[r2SCAN+rVV10] AlLa3O6 (Cmc21, orthorhombic): volumetric mass density = 5.82 g cm⁻³, energy relative to competing phases = 44 meV atom⁻¹, E_coh = 7.03 eV/atom
[r2SCAN+U] InMnLaO5 (Pbam, orthorhombic): volumetric mass density = 6.23 g cm⁻³, energy relative to competing phases = -3 meV atom⁻¹
[Boltzmann equation in PET-MAD, on a structure that the potential relaxed and DFT didn't, with Cd's mass set to 65.4] ZnCd3S4 (P-43m, cubic), temperature: 300, mass of: Cd, mass: 65.4: wave-like tunneling fraction of κL at 300 K from the Boltzmann transport equation with a machine learning potential and one element's atomic mass altered = 1.65 %, Γ_4ph/Γ_total of heat-carrying modes (300 K, MLIP-based BTE, modified mass for one element) = 28.1 %, phonon MFP at 50% κL accumulation at 300 K from the MLIP-based BTE with the atomic mass of one element modified = 173.3 nm, a-axis lattice thermal conductivity at 300 K (BTE, machine-learned potential, atomic mass of one element modified) = 13.67 W/m·K, MLIP-based phonon thermal conductivity in the b direction at 300 K from Boltzmann transport theory with one element's mass artificially altered = 13.67 W/m·K, MLIP-based κph parallel to c at 300 K from the Peierls–Boltzmann equation, with one element assigned a different atomic mass = 13.67 W/m·K
[r²SCAN] MgNaBO3 (001) (C2/c, monoclinic): E_surf = 1.16 J/m²